First-principles data

orthorhombic ordered Cs0.5Rb0.5I0.5Br0.5 in No. 44
functional: r2SCAN+D3(BJ)
remark: doubtful: it includes the strain energy of another functional's geometry
energy relative to the composition-weighted average of CsRbBr2 and CsRbI2 in their P-6m2 forms: 9.395 meV atom⁻¹